Calculated properties

Calculations on a phosphorus dopant on a selenium site (next to 4 Mo) in Chevrel-phase NaMo6Se8 (on 1 of 16 sublattice sites) with GFN1-xTB (tight binding) yield an electronic density of states near the Fermi level (within about 0.4 eV) of 0.703 states/eV per atom.
With DFT-HSE06, we obtain for Sc2Ti2Sn2O in I4/mmm, #139 (remark: doubtful: it includes the strain energy of another functional's geometry) a formation energy of -1.19 eV/atom.